DFT results

crystal	space group	case	theory	remark	result
rutile (TiO2)	-	V_Ti–V_O center, charge -1, spin 1/2, about C1 symmetry, nucleus: Ti with 6 O at 1.84 to 2.15 Å, 3.23 Å from the atom with the most spin	PBEsol on HSE06 geometries	this charge is never the stable one	⁴⁷Ti isotropic hyperfine coupling constant 0.99 MHz; A_dip(⁴⁷Ti) (A∥ = A_iso + 2A_dip) -0.13 MHz; e²qQ/h of ⁴⁷Ti -11.5 MHz; net unpaired spin inside the atomic Voronoi polyhedron -0.001 electrons
tetragonal TiSrO3	I4/mcm	Al_Ti, charge +1, spin 1, about C1 symmetry, nucleus: Ti with 6 O at 1.84 to 2.14 Å, 2.14 Å from the atom with the most spin, mean of 2 alike	HSE06	some of the distortion may be the host's own	⁴⁷Ti isotropic hyperfine coupling constant 1.28 MHz; A_dip(⁴⁷Ti) (A∥ = A_iso + 2A_dip) -0.08 MHz; e²qQ/h of ⁴⁷Ti 14.9 MHz; ηQ 0.87; net unpaired spin inside the atomic Voronoi polyhedron -0.020 electrons; s contribution to the site's PAW-sphere spin magnetisation -0.001 electrons